{"formula": "orthorhombic GeS", "sg": "Pnma", "case": "two-dimensional crystal, 1 layer", "xc": "rev-vdW-DF2", "formation energy [eV/atom]": -0.3}
{"formula": "La2YLuO6", "sg": "Pm", "case": "substitutional N impurity at the O site (next to 2 La, 2 Lu and 1 Y), 1 in 24", "xc": "hybrid DFT (HSE06)", "remark": "doubtful", "calculated widest gap near the Fermi level [eV]": 2.317}
{"formula": "NbWS4", "sg": "R3m", "case": "substitutional Ta impurity at the Nb site, 1 in 4", "xc": "PBE+D3(BJ)", "substitution energy [eV]": 0.0}
{"formula": "α-Li2O(111)", "case": "7.9 Å film", "xc": "HSE06@PBE", "calculated smallest direct gap [eV]": 4.297}
{"formula": "NiSi(010)", "sg": "Pmmn", "case": "6.5 Å film", "xc": "DFT (r2SCAN)", "work function [eV]": 4.9, "measured": "NiSi (Pnma): work function = 4.82 eV"}
{"formula": "LuBiV2O8", "sg": "I-4", "xc": "mBJ", "remark": "doubtful", "hole mass (harmonic mean over directions) [m_e]": 3.784}
{"formula": "ordered Ga0.25Al0.75N", "sg": "Pm", "case": "substitutional C impurity at the N site (site 1 of 4), 1 in 16", "xc": "SevenNet-0+D3(BJ) (machine-learned potential)", "substitution energy [eV]": 3.9}
{"formula": "Sr2ZrSnO6", "sg": "I4/m", "xc": "DFT (r2SCAN)", "lattice constant a [Å]": 5.743, "lattice constant c [Å]": 8.277, "density [g/cm³]": 5.854, "mean distance to the nearest neighbour [Å]": 2.174, "mean distance from Sr to its 8 nearest neighbours [Å]": 2.748}